Calculated properties

The initial uptake of MoF6 with no inhibitor on bare molybdenum(110) versus amorphous InGaZnO4, OH coverage 6.9 nm⁻² (precursor supplied at 10 Pa) was studied in transition-state theory on r2SCAN+rVV10 (no better than guessing on published processes) (remark: this method missed its lab check on sticking probabilities; first steps on ideal surfaces, not a film's selectivity; one patch of a glass that a learned potential made; the slab has a lower form; this approach missed its lab check on selectivity; uptake on Mo(110) may be too high), where its log10 uptake rate on Mo(110) minus log10 uptake rate on InGaZnO4 at 250 °C equals 0.0, its log10 uptake rate on Mo(110) minus log10 uptake rate on InGaZnO4 at 400 °C equals 0.0 and its log10 uptake rate on Mo(110) minus log10 uptake rate on InGaZnO4 at 550 °C equals 0.0.